Calculated properties

DFT (r2SCAN) gives a-HfO₂ with a Rh₃Al metal gate (remark: a learned potential made the glass; this method failed a lab check: effective work function on HfO₂) an effective work function of the metal on the dielectric of 4.52 eV.
DD-r²SCANH with spin-orbit coupling gives tetragonal ordered Cu₃Ta₀.₅Nb₀.₅Te₄ in P4̄m2, tetragonal a calculated electronic band gap of 1.6 eV.